First-principles data

Calculations on a surface Rh atom (bonded to 9 Rh, and to Cl and Si of the adsorbate; 0.1 Å above the adsorbate-free surface's top heavy atom) beside reacted SiH2Cl2 (split into Cl2Si (on Rh) and 2 × H (on Rh)) on clean (111) surface of rhodium (coverage 1.01 per nm²) with r2SCAN ΔSCF on r2SCAN+rVV10 geometries (remark: its lab check passed, but had no case like this; other products may be lower) yield a Rh 3d5/2 BE (vs. EF, one-point calibration to experiment) of 306.95 eV, a Rh 3d5/2 binding energy shift relative to the substrate peak of -0.27 eV, a Rh 3d5/2 CLS in the initial-state approximation, relative to the substrate peak of -0.35 eV and a final-state (screening) contribution to the Rh 3d5/2 binding energy shift from the substrate line of 0.08 eV.